Calculated properties

r2SCAN+rVV10 run on Cs2NaLuAs2 [Ibam] finished: average volume per atom = 34.0 Å³ per atom
r2SCAN run on La2MgPd3As4 [P-4m2, no. 115] finished: CIELAB lightness = 73, colour parameter a* = 0.00, CIE b* = -1, C* (CIELAB color) = 1
r2SCAN+rVV10 shifted to the HSE06 gap run on CsRbSnSe2S [C2/m, no. 12] finished: n(0) = 2.04, high-frequency dielectric constant = 4.17, n(589 nm) = 2.15, Δn (long-wavelength limit) = 0.179, birefringence at a wavelength of 589 nm = 0.222, Abbe number = 13
r2SCAN run on MoCr4Ru [F-43m, no. 216] finished: reflection dip wavelength λ_dip = 430 nm, dip reflectance = 57 %